First-principles data

Task: estimate the MACE-MPA-0 (machine-learned potential) result for hexagonal Ta$_3$C$_2$S (P6$_3$/mmc, No. 194).
Answer: compression modulus 270 GPa

Q: What does r²SCAN give for monoclinic ordered Ge$_{0.25}$Si$_{0.75}$ (Cc, No. 9) (uniaxially strained by +3% along [100])?
A: The a-axis length is 9.778 Å, the unit-cell parameter b is 6.683 Å, the length of lattice vector c is 6.802 Å, the density ρ is 3.372 g/cc, the mean nearest-neighbor separation is 2.349 Å and the min. Si–1NN distance is 2.318 Å.

Task: estimate the GGA-PBEsol result for orthorhombic HfZrTi$_2$Nb$_2$N$_6$ (Amm2, No. 38) (remark: doubtful: it relaxed to a cell whose proportions differ from the given one's by over 8%).
Answer: ΔE$_f$ -1.65 eV/atom

Task: estimate the r²SCAN+D3(BJ) result for tetragonal PtIr$_2$CuAl$_4$ (P4mm, No. 99).
Answer: density of states within about 0.2 eV of the Fermi energy 0.258 states/eV per atom